compound, case, method, remark, result
"indium gallium oxide (amorphous, 1 In per 5 Ga)", "Ga atom (bonded to 5 O at 1.88 to 2.08 Å), defect-free, melt-quenched sample 7", r2SCAN with semicore states, such values missed their lab check; a learned potential made the glass, quadrupole interaction constant C_Q of the ⁷¹Ga nucleus -9.8 MHz
amorphous Ga2O3 (a-Ga2O3), "Ga atom (bonded to 6 O at 1.94 to 2.10 Å), defect-free, melt-quenched sample 6", LAK on r2SCAN geometries, such values missed their lab check; a learned potential made the glass, quadrupole interaction constant C_Q of the ⁷¹Ga nucleus -8.2 MHz
"gallium zinc oxide (amorphous, 5 Ga per 1 Zn)", "Ga atom (with a share of the trapped electrons; neighbours O at 1.85, 1.90 and 1.95 Å; nearest metal Ga at 2.39 Å; 1.49 Å from the defect) at an O vacancy (charge 0; the missing O was bonded to 3 Ga; nearest metals Ga at 1.5 Å, Ga at 1.6 Å, Ga at 2.8 Å, Ga at 3.1 Å and Ga at 3.7 Å)", LAK on r2SCAN geometries, such values missed their lab check; a learned potential made the glass, quadrupole interaction constant C_Q of the ⁷¹Ga nucleus -29.3 MHz; quadrupolar asymmetry 0.58
"gallium zinc oxide (amorphous, 2 Ga per 1 Zn)", "Ga atom (bonded to 4 O; 2.69 Å from the defect) at an O vacancy (charge 0; the missing O was bonded to 3 Ga; nearest metals Ga at 1.4 Å, Ga at 1.9 Å, Ga at 2.7 Å, Zn at 3.2 Å and Ga at 3.5 Å)", LAK on r2SCAN geometries, such values missed their lab check; a learned potential made the glass, quadrupole interaction constant C_Q of the ⁷¹Ga nucleus 43.2 MHz